Calculated properties

amorphous ternary oxide containing indium and gallium in a mole ratio of 3 to 1, In atom (neighbours O at 2.12, 2.15, 2.21, 2.34, 2.48 and 2.61 Å; H at 1.87 Å; nearest metal In at 3.28 Å; 1.87 Å from the defect) at an O vacancy holding two H (charge 0; as two H on metals; the missing O was bonded to 3 In and 1 Ga; nearest metals In at 2.1 Å, Ga at 2.2 Å, In at 2.3 Å, In at 2.4 Å and In at 3.3 Å) | HSE06 ΔSCF on r²SCAN geometries (remark: not checked against measurements; a learned potential made the glass) | core-electron binding energy shift ΔCEBE of In 3d from the In mean in the defect-free film -0.05 eV